Computed values

r2SCAN+rVV10 run on polar orthorhombic (Pca21) ZrO2 with Al on 6.25% of the cation sites and compensating vacancies on 1.56% of the O sites, stress-free, one quasi-random Zr30Al2O63 cell, single domain, axis 1 the long one and 3 along the polarization as counted from fluorite (remark: functionals disagree widely) finished: clamped-ion e33 = 0.56 C/m2, ionic contribution to the piezoelectric coefficient e33 = -1.97 C/m2